When gaseous RhH(PF3)3⁺ (doublet, cation of: hydridotris(trifluorophosphine)rhodium) is calculated with ωB97X-D3(BJ), the largest P-Rh-P angle is 160 degrees.